Task: estimate the ωB97M-V/C-PCM//B3LYP-D4 result for aqueous H2O2 oxidizing the Si-Si bond of the silicon model cluster SiF3-SiF3 (reactants plus 3 explicit H2O, etchant conc. 1 M, multistep oxidative route) (remark: this method missed its lab check).
Answer: Gibbs free energy of the reactant complex relative to the separated reactants at 25 °C 2.8 kJ mol⁻¹, G_rel of the 1st intermediate (adduct, T = 25 °C, referenced to separated reactants) 18.4 kJ mol⁻¹, Gibbs free energy of the second intermediate (adduct) relative to the separated reactants at 25 °C -7.3 kJ mol⁻¹, ΔG(TS3, H transfer) vs. separated reactants at 25 °C 2.1 kJ mol⁻¹, Gibbs energy ΔG at 25 °C of the third intermediate (an adduct) referenced to infinitely separated reactants -1.7 kJ mol⁻¹ and relative Gibbs energy of intermediate 4 (adduct, 25 °C, separated reactants taken as zero) -2.2 kJ mol⁻¹

Q: What does LC-ωPBE-D3(BJ)/SMD//B3LYP-D4 give for the aqueous-phase hydrolysis of the Al-O linkage by H3O⁺ in the AlCl2(H2O)-OAl(OH)2(H2O) cluster representing Al2O3 (3 additional explicit water molecules, 1 M etchant, hydrolysis) (remark: this method missed its lab check; includes the metal's uptake of water; the metal may hold too few waters; forms with a further bridge, which can be much lower, were left out)?
A: The Gibbs free energy of the reactant complex relative to the separated reactants at 25 °C is -39.8 kJ mol⁻¹, the G(TS) − ΣG(isolated reactants) for Al–O bond cleavage at 25 °C is -8.0 kJ mol⁻¹ and the Gibbs free energy of the product complex relative to the separated reactants at 25 °C is -21.1 kJ mol⁻¹.

Q: What does LC-ωPBE-D3(BJ)/SMD//B3LYP-D4 give for the aqueous cleavage of the Si-O bond of SiH3-OH by water (3 further explicit waters, in pure water, associative path) (remark: this method missed its lab check)?
A: The Gibbs free energy of the reactant complex relative to the separated reactants at 25 °C is 11.6 kJ mol⁻¹, the Gibbs free energy of the intermediate (adduct) relative to the separated reactants at 25 °C is 90.5 kJ mol⁻¹ and the Gibbs free energy of the product complex relative to the separated reactants at 25 °C is 11.4 kJ mol⁻¹.

Task: estimate the r²SCAN-D4/SMD//B3LYP-D4 result for the aqueous cleavage of the Si-P bond of SiH2(OH)-PH2 (a cluster model of phosphorus-doped silicon) by HF2⁻ with NH4⁺ (associative mechanism, 3 additional explicit waters, preformed etchant complex at 1 mol/L) (remark: this method missed its lab check).
Answer: Gibbs free energy of the reactant complex relative to the separated reactants at 25 °C 19.3 kJ mol⁻¹, Gibbs free energy of the first transition state (Si-F bond formation and 2 H transfers) relative to the separated reactants at 25 °C 52.7 kJ mol⁻¹, Gibbs free energy of the intermediate (adduct) relative to the separated reactants at 25 °C 37.1 kJ mol⁻¹, Gibbs free energy of TS2 (Si–P bond cleavage with 2 H transfers) relative to the separated reactants at 25 °C 40.3 kJ mol⁻¹ and Gibbs free energy of the product complex relative to the separated reactants at 25 °C -70.2 kJ mol⁻¹